We ran DFT-HSE06 on the Pb2STe (11-20) surface (space group R3m) (10.6 Å thick) and found that its electron affinity is 3.18 eV. When Zn2Al3GaSe4S4 (space group P222) is calculated with DFT-PBEsol, the density is 3.964 g/cm³, the mean distance to the nearest neighbour is 2.343 Å, the lattice constant a is 5.279 Å, the lattice constant b is 5.298 Å, the lattice constant c is 10.87 Å and the mean distance from Ga to its 4 nearest neighbours is 2.413 Å. We ran revTPSS on Pb4Sn4S2TeSe5 (space group Pm) (remark: doubtful: it includes the strain energy of another functional's geometry) and found that its formation energy is -0.49 eV per atom. We ran rMS-RPBEl on the AgInHfS3 (010) surface (space group Cmcm) (7.5 Å thick) and found that its electron affinity is 3.86 eV. When N(C) in Ti3TaC2 (space group P6_3/mmc) (1/16 substitution) is calculated with DFT-r2SCAN, the density of states within about 0.4 eV of the Fermi level is 0.583 states/eV per atom. When the Ag9Cu (110) surface (space group P4/mmm) (8.1 Å thick) is calculated with MS0, the density of states within about 0.2 eV of the Fermi level is 0.287 states/eV per atom. We ran PBEsol+DMFT on FeRh2Ge (space group I4/mmm) and found that its largest lasting moment of a d shell in the paramagnet is 2.773 μB and its largest instantaneous moment of a d shell is 2.929 μB. When the Mg2NiSi (10-10) surface (space group P6_3/mmc) (3.5 Å thick) is calculated with DFT-r2SCAN, the work function is 2.67 eV.